Compound	Symmetry	System	Functional	Remark	Result
YCuHf2N4 (yttrium copper hafnium nitride)	Cmcm, orthorhombic	-	DFT (r2SCAN)	-	hole mass (harmonic mean over directions) 0.589 m_e; shear modulus (Hill average) 130.7 GPa; Young's modulus (Hill average) 325.4 GPa; Poisson's ratio (Hill average) 0.245; longitudinal speed of sound in a polycrystal 6.289 km/s; transverse speed of sound in a polycrystal 3.657 km/s
SnGeO3	R-3, rhombohedral	two-dimensional crystal, 1 layer	rVV10	-	electron affinity 2.34 eV
HfZrAg	I4mm	(110) surface, 11.3 Å film	HISS	doubtful: it includes the strain energy of another functional's geometry	surface energy 2.10 J/m2
Mg-In-Ga compound Mg2InGa	F222, orthorhombic	-	r2SCAN+D3(BJ)	doubtful: it includes the strain energy of another functional's geometry	energy of mixing from In3Ga and Mg3Ga in the I4/mmm structure -72.21 meV/atom
Ir-In compound IrIn2	-	slab model of the (110) surface, about 9 Å thick, with Zn for the outermost In	hybrid DFT (HSE06)	-	work function 4.41 eV
TaMnGe	P-62m	(10-10) surface, 22.2 Å film	DFT (PBEsol)	-	work function 4.34 eV
In6PSb5	C2/m, monoclinic	-	DFT (PBEsol)	-	energy of formation 0.01 eV/atom
VPd9Zn2	P4/mmm	neutral V-on-Zn antisite, 48-atom cell, from the pure elements	DFT (r2SCAN)	-	defect formation energy -0.03 eV
Au-In-Sn compound Au2In6Sn	P-3m1, trigonal	-	SevenNet-0 (machine-learned potential)	-	volume 27.1 Å³/atom
6H-BaFeO3	P63/mmc	-	MS-PBEl	doubtful: it includes the strain energy of another functional's geometry	energy of formation -1.96 eV/atom
IrInO4	P21/c	(001) surface, 10.5 Å film	TASK	doubtful: the smearing may have much effect on the result	work function 5.48 eV
Pb2Cd6Se5Te3	P1, triclinic	point defect Se_Pb[0] (next to 4 Se and 1 Te), 32-atom cell, from the pure elements	DFT (LDA)	doubtful: it includes the strain energy of another functional's geometry	defect formation energy 1.54 eV
Pb6S5 (lead sulfide)	C2/m, monoclinic	-	PET-MAD-S 1.6 (machine-learned potential)	-	shear modulus (Hill average) 20.32 GPa; Young's modulus (Hill average) 52.58 GPa; Poisson's ratio (Hill average) 0.294; longitudinal speed of sound in a polycrystal 3.000 km/s; transverse speed of sound in a polycrystal 1.620 km/s; elastic Debye temperature 178.6 K
Pu-Pt compound PuPt	Cmcm, orthorhombic	point defect Vac_Pu[0], 24-atom cell, Pt-rich	DFT (LDA)	doubtful: it includes the strain energy of another functional's geometry	defect formation energy 1.43 eV
Rb2MnBr4 (rubidium manganese bromide)	I4/mmm, tetragonal	point defect Sr_Rb, 1 in 8	PET-OMat-S (machine-learned potential)	-	substitution energy -0.24 eV
Mg-La-Cu-Zn compound MgLaCuZn	F-43m, cubic	-	r2SCAN+D4+SOC	-	volume 20.9 Å³/atom
Sr3BiO6 (strontium bismuth oxide)	R-3, rhombohedral	point defect Sn_Bi (site 2 of 2), 1 in 4	SG4	-	density of states within about 0.4 eV of the Fermi level 0.976 states/eV per atom
ZrTi6Sn2Si2 (zirconium titanium tin silicide)	R3m, rhombohedral	-	DFT (PBEsol)	-	energy of formation -0.54 eV/atom
Hg2ZnS3 (mercury zinc sulfide)	Cmc2_1, orthorhombic	(100) slab, 6.0 Å film	rMS-RPBEl	-	electron affinity 3.90 eV
LiBa2AgP2	P-6m2	(11-20) surface, 6.7 Å film	DFT (r2SCAN)	-	electron affinity 1.97 eV
PdHgRh2O6	Cmmm	S substituting for O (2-fold site), 1 in 18	rMS-RPBEl	-	density of states within about 0.4 eV of the Fermi level 0.626 states/eV per atom
Mg-Sc-Ni compound MgScNi	-	slab model of the (001) surface, about 8 Å thick (on the ordered crystal's own axes), with Cd for the outermost Mg	hybrid DFT (HSE06)	-	work function 3.65 eV
NbRu3Ni2Al4	Amm2	-	DFT (r2SCAN)	-	density of states within about 0.4 eV of the Fermi level 0.447 states/eV per atom
cupric molybdate-III	-	point defect F_O (next to 1 Cu and 1 Mo), 1 in 16	PBEsol+DMFT	not the ground state	largest lasting moment of a d shell in the paramagnet 0.927 μB; largest instantaneous moment of a d shell 1.633 μB